Within rev-vdW-DF2, 2H-WTe2 [P63/mmc] (-0.75% uniaxial strain along [11-20]) is found to have a computed smallest direct gap of 1.037 eV.
Within TM, ilmenite-type zinc metatitanate is found to have a computed smallest direct gap of 3.280 eV. Measurements on it find a band gap of 3.06 eV.